Task: estimate the r2SCAN+rVV10 result for SnI2O6F2 in P21.
Answer: elastic constant (C11) 100 GPa, elastic constant (C12) 19.6 GPa, elastic constant (C13) 31.0 GPa, elastic constant (C22) 58.2 GPa, elastic constant (C23) 23.0 GPa and elastic constant (C33) 83.7 GPa

Q: What does r2SCAN meta-GGA give for V2RuRh3 in P2/m?
A: The elastic constant (C46) is 12.5 GPa.

Task: estimate the r2SCAN meta-GGA result for Pd2InGe in P21/m.
Answer: elastic constant (C11) 147 GPa, elastic constant (C12) 108 GPa, elastic constant (C13) 111 GPa, elastic constant (C22) 192 GPa, elastic constant (C23) 79.3 GPa and elastic constant (C33) 134 GPa

Q: What does r2SCAN+rVV10 give for NiAs-type MgTe in P63/mmc?
A: The elastic constant (C11) is 88.2 GPa, the elastic constant (C12) is 38.5 GPa, the elastic constant (C13) is 27.6 GPa, the elastic constant (C33) is 103 GPa and the elastic constant (C44) is 21.5 GPa.

Q: What does r2SCAN meta-GGA give for WRh2Pt4 in C2/m?
A: The elastic constant (C44) is 154 GPa, the elastic constant (C55) is 105 GPa, the elastic constant (C66) is 159 GPa, the elastic constant (C15) is -15.5 GPa, the elastic constant (C25) is 1.5 GPa and the elastic constant (C35) is 21.7 GPa.

Task: estimate the r2SCAN meta-GGA result for Pd3InP in P1.
Answer: elastic constant (C44) 35.8 GPa, elastic constant (C55) 20.1 GPa, elastic constant (C66) 15.2 GPa, elastic constant (C14) 8.5 GPa, elastic constant (C15) 18.6 GPa and elastic constant (C16) 10.8 GPa

Q: What does r2SCAN meta-GGA give for Sr2PdCu in P21/m?
A: The elastic constant (C46) is 0.6 GPa.

Q: What does r2SCAN meta-GGA give for HfPdPtAu in I-4m2?
A: The elastic constant (C11) is 271 GPa, the elastic constant (C12) is 175 GPa, the elastic constant (C13) is 161 GPa, the elastic constant (C33) is 304 GPa, the elastic constant (C44) is 102 GPa and the elastic constant (C66) is 116 GPa.

Q: What does r2SCAN+U give for CaTiO(PO4) in C2/c?
A: The elastic constant (C46) is 27.6 GPa.

Task: estimate the r2SCAN+rVV10 result for C10H6F4O4 in P21/c.
Answer: elastic constant (C46) -0.7 GPa

Task: estimate the r2SCAN+rVV10 result for Ba2WS5 in I4mm.
Answer: elastic constant (C11) 67.2 GPa, elastic constant (C12) 27.5 GPa, elastic constant (C13) 28.5 GPa, elastic constant (C33) 59.8 GPa, elastic constant (C44) 24.1 GPa and elastic constant (C66) 24.2 GPa

Task: estimate the r2SCAN meta-GGA result for Mg6RhAu5 in Cmmm.
Answer: elastic constant (C44) 58.2 GPa, elastic constant (C55) 60.5 GPa and elastic constant (C66) 7.0 GPa

Q: What does r2SCAN+rVV10 give for C14H20N2O10 in P-1?
A: The elastic constant (C24) is -6.5 GPa, the elastic constant (C25) is -0.6 GPa, the elastic constant (C26) is 11.8 GPa, the elastic constant (C34) is 1.5 GPa, the elastic constant (C35) is -2.8 GPa and the elastic constant (C36) is -1.9 GPa.

Q: What does r2SCAN meta-GGA give for LiScS2 in R-3m?
A: The elastic constant (C11) is 140 GPa, the elastic constant (C12) is 34.2 GPa, the elastic constant (C13) is 24.4 GPa, the elastic constant (C33) is 94.7 GPa, the elastic constant (C44) is 27.9 GPa and the elastic constant (C14) is -2.2 GPa.

Q: What does r2SCAN meta-GGA give for Ni5Ge in Cmme?
A: The elastic constant (C11) is 355 GPa, the elastic constant (C12) is 173 GPa, the elastic constant (C13) is 113 GPa, the elastic constant (C22) is 266 GPa, the elastic constant (C23) is 190 GPa and the elastic constant (C33) is 324 GPa.

Task: estimate the r2SCAN meta-GGA result for Sc2GaSi in P21/m.
Answer: elastic constant (C11) 201 GPa, elastic constant (C12) 38.8 GPa, elastic constant (C13) 52.5 GPa, elastic constant (C22) 191 GPa, elastic constant (C23) 59.1 GPa and elastic constant (C33) 160 GPa

Q: What does r2SCAN meta-GGA give for Ca3InAl in Cmcm?
A: The elastic constant (C11) is 64.4 GPa, the elastic constant (C12) is 25.2 GPa, the elastic constant (C13) is -0.1 GPa, the elastic constant (C22) is 37.3 GPa, the elastic constant (C23) is 25.9 GPa and the elastic constant (C33) is 65.0 GPa.

Q: What does r2SCAN meta-GGA give for Cu2NiGeS4 in C2?
A: The elastic constant (C44) is 56.2 GPa, the elastic constant (C55) is 30.3 GPa, the elastic constant (C66) is 47.1 GPa, the elastic constant (C15) is -11.0 GPa, the elastic constant (C25) is -2.6 GPa and the elastic constant (C35) is 8.9 GPa.

Q: What does r2SCAN meta-GGA give for rhombohedral BaTiO3?
A: The elastic constant (C11) is 260 GPa, the elastic constant (C12) is 72.5 GPa, the elastic constant (C13) is 33.1 GPa, the elastic constant (C33) is 239 GPa, the elastic constant (C44) is 38.8 GPa and the elastic constant (C14) is -45.9 GPa.

Q: What does r2SCAN meta-GGA give for KUVO6 in P21/c?
A: The elastic constant (C44) is 36.8 GPa, the elastic constant (C55) is 13.1 GPa, the elastic constant (C66) is 11.4 GPa, the elastic constant (C15) is -7.2 GPa, the elastic constant (C25) is -11.5 GPa and the elastic constant (C35) is -22.1 GPa.

Q: What does r2SCAN meta-GGA give for Ba2TaN3 in C2/c?
A: The elastic constant (C11) is 124 GPa, the elastic constant (C12) is 36.8 GPa, the elastic constant (C13) is 32.5 GPa, the elastic constant (C22) is 122 GPa, the elastic constant (C23) is 48.0 GPa and the elastic constant (C33) is 126 GPa.

Q: What does r2SCAN+rVV10 give for C14H10N2O in P-1?
A: The elastic constant (C24) is 3.8 GPa, the elastic constant (C25) is -1.2 GPa, the elastic constant (C26) is 1.1 GPa, the elastic constant (C34) is 0.4 GPa, the elastic constant (C35) is -3.1 GPa and the elastic constant (C36) is -0.7 GPa.

Task: estimate the r2SCAN meta-GGA result for chalcopyrite CdGeP2.
Answer: elastic constant (C11) 113 GPa, elastic constant (C12) 54.0 GPa, elastic constant (C13) 58.3 GPa, elastic constant (C33) 100 GPa, elastic constant (C44) 52.6 GPa and elastic constant (C66) 50.2 GPa

Task: estimate the r2SCAN meta-GGA result for SrP2O6 in P21/c.
Answer: elastic constant (C11) 120 GPa, elastic constant (C12) 29.7 GPa, elastic constant (C13) 24.0 GPa, elastic constant (C22) 75.3 GPa, elastic constant (C23) 41.2 GPa and elastic constant (C33) 85.3 GPa